First-principles data

bare m-HfO2(-111) surface, Cl atom (bonded to Ta; Cl-Ta 2.32 Å) of intact adsorbed TaCl5, coverage = 0.76/nm2; r2SCAN+rVV10; height relative to the topmost heavy atom of the surface before adsorption: 4.1 angstrom